Calculations on a neutral Au-on-In antisite (next to 4 Au, 3 In and 3 Sn) in PdAu3In3Sn3 (P3m1) (30-atom cell) with HSE06 yield a D(E) averaged from about 0.4 eV below to about 0.4 eV above E_F of 0.285 states/eV per atom.

With r²SCAN+SOC, we obtain for Mo substituting for Ta (site 1 of 2) in Ta3Nb4 (I4/mmm) (1 in 15) a D(E) averaged from about 0.4 eV below to about 0.4 eV above E_F of 1.300 states/eV per atom.

With r²SCAN+SOC, we obtain for RuIrNi2Al4 (R-3m) a D(E) averaged from about 0.4 eV below to about 0.4 eV above E_F of 0.461 states/eV per atom.

With optB88-vdW, we obtain for UPtIn (P-62m) a D(E) averaged from about 0.4 eV below to about 0.4 eV above E_F of 1.940 states/eV per atom, a spin polarisation near the Fermi level of 71.71 % and a largest atomic spin magnetic moment of 2.070 Bohr magnetons.

With WC, we obtain for a neutral iron antisite on the platinum site (Fe_{Pt}) (next to 11 Fe and 1 Mn) in MnFe8Pt2Pd (Pm) (calculated in a cell of 24 atoms) (remark: not the ground state) a D(E) averaged from about 0.4 eV below to about 0.4 eV above E_F of 1.016 states/eV per atom, a spin polarisation near the Fermi level of -38.69 %, a total spin moment per cell of 53.8 Bohr magnetons and a largest atomic spin magnetic moment of 3.289 Bohr magnetons.

With r²SCAN, we obtain for a neutral Ir vacancy in BaIrP (P213) (48-atom cell) a D(E) averaged from about 0.4 eV below to about 0.4 eV above E_F of 0.310 states/eV per atom.

With r²SCAN, we obtain for CaFe3O4 (Pm-3m) (remark: doubtful: the run may have ended in a false, metastable or unconverged electronic or spin state) a D(E) averaged from about 0.4 eV below to about 0.4 eV above E_F of 0.587 states/eV per atom and a spin polarisation near the Fermi level of -99.85 %.

With r²SCAN, we obtain for Pd12Au3Bi (P4/mmm) a D(E) averaged from about 0.4 eV below to about 0.4 eV above E_F of 1.034 states/eV per atom.